Computed values

ZrCl4* on bixbyite In2O3(111) fluorinated with 3.4 bridging F per nm², coverage 0.56 per nm², intact; r2SCAN+rVV10 (remark: a bond of the surface opens); sum of the net atomic Bader charges over the adsorbate: 0.03 e; adsorption-induced vacuum level shift: 0.60 eV